InGaZnO4 in a low-density amorphous state at 5.24 g/cm³, O atom (bonded to 2 Ga and 1 Zn; 2.91 Å from the defect) at an O vacancy holding one H (charge -1; as H on metal; the missing O was bonded to 2 In and 2 Zn; nearest metals In at 1.7 Å, Zn at 1.8 Å, In at 2.1 Å, Zn at 2.3 Å and Ga at 3.4 Å); HSE06 on r²SCAN geometries (remark: such values missed their lab check; a learned potential made the glass; it may ionize in a larger cell; metals trap two of the electrons, and in HSE06 such forms are almost never as stable as charge +1; the sign means little, as η is near 1); ¹⁷O quadrupole coupling C_Q (eQV_zz/h): 4.95 MHz